Simulation summary

Formula  Symmetry  Theory  Result
tetragonal LaMg4Rh2  #136  DFT (r2SCAN)  5d-projected electron count per La site in the occupied bands 2.4; occupied La 5d band center relative to the Fermi level -2.30 eV; 4f-projected electron count per La site in the occupied bands 0.2; occupied La 4f band center relative to the Fermi level -1.65 eV; 4d-projected electron count per Rh site in the occupied bands 8.8; occupied Rh 4d band center relative to the Fermi level -2.19 eV
monoclinic Sr2GaGeP  #11  r2SCAN+rVV10  4s-projected electron count per Ga site in the occupied bands 1.1; VBM-referenced center of mass of the occupied Ga 4s partial DOS -7.14 eV; 4p-projected electron count per Ga site in the occupied bands 2.2; 4s-projected electron count per Ge site in the occupied bands 1.5; VBM-referenced center of mass of the occupied Ge 4s partial DOS -7.95 eV; 4p-projected electron count per Ge site in the occupied bands 3.5
tetragonal MnSnMoO6  #102  r2SCAN+U  4d-projected electron count per Mo site in the occupied bands 3.4; VBM-referenced center of mass of the occupied Mo 4d partial DOS -4.46 eV; 2p-projected electron count per O site in the occupied bands 5.0; VBM-referenced center of mass of the occupied O 2p partial DOS -3.60 eV
rhombohedral PdGaO2  #166  DFT (r2SCAN)  4d-projected electron count per Pd site in the occupied bands 8.9; occupied Pd 4d band center relative to the Fermi level -2.31 eV; 4s-projected electron count per Ga site in the occupied bands 0.5; occupied Ga 4s band center relative to the Fermi level -7.70 eV; 4p-projected electron count per Ga site in the occupied bands 0.7; occupied Ga 4p band center relative to the Fermi level -5.72 eV
Tl6SeO12  R-3  DFT (r2SCAN)  2p-projected electron count per O site in the occupied bands 4.9; occupied O 2p band center relative to the Fermi level -2.35 eV
CaRh2PdGa4  R-3m  DFT (r2SCAN)  4d-projected electron count per Rh site in the occupied bands 8.4; occupied Rh 4d band center relative to the Fermi level -2.69 eV; 4d-projected electron count per Pd site in the occupied bands 9.2; occupied Pd 4d band center relative to the Fermi level -4.10 eV; 4s-projected electron count per Ga site in the occupied bands 1.2; occupied Ga 4s band center relative to the Fermi level -6.81 eV
orthorhombic La2Co2AlC  #71  DFT (r2SCAN)  5d-projected electron count per La site in the occupied bands 2.1; occupied La 5d band center relative to the Fermi level -2.35 eV; 4f-projected electron count per La site in the occupied bands 0.2; occupied La 4f band center relative to the Fermi level -1.82 eV; 3d-projected electron count per Co site in the occupied bands 7.8; occupied Co 3d band center relative to the Fermi level -2.08 eV
monoclinic Cs3Ru2As3  #11  r2SCAN+rVV10  5p-projected electron count per Cs site in the occupied bands 5.9; occupied Cs 5p band center relative to the Fermi level -10.34 eV; 4d-projected electron count per Ru site in the occupied bands 7.4; occupied Ru 4d band center relative to the Fermi level -2.61 eV; 4s-projected electron count per As site in the occupied bands 1.7; occupied As 4s band center relative to the Fermi level -11.16 eV
Ba2Gd(BO3)2Cl  P21/m  DFT (r2SCAN)  2p-projected electron count per B site in the occupied bands 1.1; VBM-referenced center of mass of the occupied B 2p partial DOS -4.02 eV; 2p-projected electron count per O site in the occupied bands 5.0; VBM-referenced center of mass of the occupied O 2p partial DOS -2.37 eV; 3p-projected electron count per Cl site in the occupied bands 5.8; VBM-referenced center of mass of the occupied Cl 3p partial DOS -2.10 eV
Y3In3USe8  R-3m  r2SCAN+rVV10  4d-projected electron count per Y site in the occupied bands 1.8; 5s-projected electron count per In site in the occupied bands 1.9; VBM-referenced center of mass of the occupied In 5s partial DOS -3.43 eV; 5p-projected electron count per In site in the occupied bands 0.9; 6d-projected electron count per U site in the occupied bands 2.4; 5f-projected electron count per U site in the occupied bands 2.9
orthorhombic nickel monophosphide  #61  DFT (r2SCAN)  3d-projected electron count per Ni site in the occupied bands 8.8; occupied Ni 3d band center relative to the Fermi level -2.72 eV; 3p-projected electron count per P site in the occupied bands 3.6; occupied P 3p band center relative to the Fermi level -4.81 eV
PrCo3Ga2  P6/mmm  DFT (r2SCAN)  5d-projected electron count per Pr site in the occupied bands 2.4; occupied Pr 5d band center relative to the Fermi level -2.74 eV; 3d-projected electron count per Co site in the occupied bands 7.8; occupied Co 3d band center relative to the Fermi level -2.29 eV; 4s-projected electron count per Ga site in the occupied bands 1.2; occupied Ga 4s band center relative to the Fermi level -7.21 eV
monoclinic Na3CeI6  #5  r2SCAN+U  5d-projected electron count per Ce site in the occupied bands 1.7; 4f-projected electron count per Ce site in the occupied bands 1.2; VBM-referenced center of mass of the occupied Ce 4f partial DOS -0.07 eV; 5p-projected electron count per I site in the occupied bands 5.5; VBM-referenced center of mass of the occupied I 5p partial DOS -1.49 eV
Ba2PbPuO6  Fm-3m  r2SCAN+U  5p-projected electron count per Ba site in the occupied bands 5.9; VBM-referenced center of mass of the occupied Ba 5p partial DOS -12.36 eV; 6s-projected electron count per Pb site in the occupied bands 0.9; VBM-referenced center of mass of the occupied Pb 6s partial DOS -7.79 eV; 6p-projected electron count per Pb site in the occupied bands 0.9; VBM-referenced center of mass of the occupied Pb 6p partial DOS -4.37 eV
rhombohedral Cs3K3HgCl8  #166  r2SCAN+rVV10  5p-projected electron count per Cs site in the occupied bands 6.0; VBM-referenced center of mass of the occupied Cs 5p partial DOS -6.38 eV; 3p-projected electron count per K site in the occupied bands 6.0; VBM-referenced center of mass of the occupied K 3p partial DOS -11.29 eV; 5d-projected electron count per Hg site in the occupied bands 10; VBM-referenced center of mass of the occupied Hg 5d partial DOS -4.66 eV
HgIr(PO4)2  C2/m  DFT (r2SCAN)  5d-projected electron count per Hg site in the occupied bands 9.8; occupied Hg 5d band center relative to the Fermi level -6.16 eV; 5d-projected electron count per Ir site in the occupied bands 6.7; occupied Ir 5d band center relative to the Fermi level -3.34 eV; 3p-projected electron count per P site in the occupied bands 1.0; occupied P 3p band center relative to the Fermi level -6.80 eV
tetragonal Sr2MgNi4Sn3  #115  DFT (r2SCAN)  3d-projected electron count per Ni site in the occupied bands 9.0; occupied Ni 3d band center relative to the Fermi level -1.57 eV; 5s-projected electron count per Sn site in the occupied bands 1.6; occupied Sn 5s band center relative to the Fermi level -7.66 eV; 5p-projected electron count per Sn site in the occupied bands 3.4; occupied Sn 5p band center relative to the Fermi level -2.71 eV
orthorhombic Mn2RhS4  #74  DFT (r2SCAN)  3d-projected electron count per Mn site in the occupied bands 5.3; occupied Mn 3d band center relative to the Fermi level -3.42 eV; 4d-projected electron count per Rh site in the occupied bands 7.8; occupied Rh 4d band center relative to the Fermi level -3.04 eV; 3p-projected electron count per S site in the occupied bands 4.7; occupied S 3p band center relative to the Fermi level -3.92 eV
rhombohedral CaLa4Y3S8  #166  DFT (r2SCAN)  5d-projected electron count per La site in the occupied bands 2.2; 4f-projected electron count per La site in the occupied bands 0.2; occupied La 4f band center relative to the Fermi level -2.54 eV; 4d-projected electron count per Y site in the occupied bands 2.0; 3p-projected electron count per S site in the occupied bands 4.7; occupied S 3p band center relative to the Fermi level -4.94 eV
monoclinic CsGeH  #11  r2SCAN+rVV10  1s-projected electron count per H site in the occupied bands 1.2; VBM-referenced center of mass of the occupied H 1s partial DOS -5.46 eV
Y2InSn  Amm2  DFT (r2SCAN)  5s-projected electron count per Sn site in the occupied bands 1.3; occupied Sn 5s band center relative to the Fermi level -7.57 eV; 5p-projected electron count per Sn site in the occupied bands 3.0; occupied Sn 5p band center relative to the Fermi level -2.31 eV
monoclinic C7H3N2O6Rb  #15  r2SCAN+rVV10  4p-projected electron count per Rb site in the occupied bands 6.0; VBM-referenced center of mass of the occupied Rb 4p partial DOS -8.46 eV; 2p-projected electron count per C site in the occupied bands 2.5; VBM-referenced center of mass of the occupied C 2p partial DOS -4.99 eV; 2p-projected electron count per O site in the occupied bands 4.5; VBM-referenced center of mass of the occupied O 2p partial DOS -3.14 eV
La2MgPd3Ga4  P-4m2  DFT (r2SCAN)  5d-projected electron count per La site in the occupied bands 2.1; occupied La 5d band center relative to the Fermi level -2.19 eV; 4f-projected electron count per La site in the occupied bands 0.2; occupied La 4f band center relative to the Fermi level -1.59 eV; 4d-projected electron count per Pd site in the occupied bands 9.2; occupied Pd 4d band center relative to the Fermi level -3.32 eV
cubic ScCo3B  #221  DFT (r2SCAN)  3d-projected electron count per Sc site in the occupied bands 1.9; occupied Sc 3d band center relative to the Fermi level -2.37 eV; 3d-projected electron count per Co site in the occupied bands 7.9; occupied Co 3d band center relative to the Fermi level -2.14 eV; 2p-projected electron count per B site in the occupied bands 2.9; occupied B 2p band center relative to the Fermi level -4.50 eV